bare Cu(111) surface, C atom (bonded to 3 H and S; one of 2 alike) of intact adsorbed Me2S2, θ = 1.14 nm⁻² by r²SCAN on r²SCAN+rVV10 geometries (remark: at best metastable, as a reacted form is lower) => Bader charge on C in the ground state -0.15 e, Q_Bader of C (final state, incl. core-hole charge) -1.15 e, adsorbate Bader electron gain in the core-hole state (overstates charge transfer) 0.65
clean TiN(100), C atom (in C6H14N; bonded to H, N and 2 C; one of 2 alike) of the adsorbed product of the step SiH3(NiPr2) → SiH3* + NiPr2*, θ = 0.86 nm⁻² by r²SCAN on r²SCAN+rVV10 geometries (remark: the product may have lower forms; the hole is probably overscreened in this small cell) => Q_Bader of C (final state, incl. core-hole charge) -0.69 e, adsorbate Bader electron gain in the core-hole state (overstates charge transfer) 0.49